First-principles data

RbKNaSb (space group P-3m1) | GGA-PBEsol | c13: 6.73 GPa | c33: 23.99 GPa | c44: 7.86 GPa | ν_VRH: 0.233 | isotropic aggregate VP: 3.026 km s⁻¹ | polycrystalline transverse sound velocity: 1.785 km s⁻¹